DFT results

bare Mo(110) versus amorphous Si3N4 with 4.3 NH2 and 4.3 NH per nm², initial uptake of MoCl5 after the inhibitor pyridine (100 Pa; a full layer wherever it stays), precursor at 10 Pa by transition-state theory on rev-vdW-DF2//r2SCAN+rVV10 (no better than guessing on published processes) (remark: this method missed its lab check on sticking probabilities; first steps on ideal surfaces, not a film's selectivity; one patch of a glass that a learned potential made; the limits are for a further step that takes 1 s or no time; the slab has a lower form; this approach missed its lab check on selectivity; uptake on Mo(110) may be too high; uptake on Si3N4 may be too high) => lower bound on the base-10 logarithm of the uptake rate on Mo(110) relative to Si₃N₄ at 400 °C -6.0, lower bound on the base-10 logarithm of the uptake rate on Mo(110) relative to Si₃N₄ at 550 °C -8.3, maximum log10 ratio of uptake rates, Mo(110) over Si₃N₄, at 400 °C (upper bound) 0.5, maximum log10 ratio of uptake rates, Mo(110) over Si₃N₄, at 550 °C (upper bound) 1.4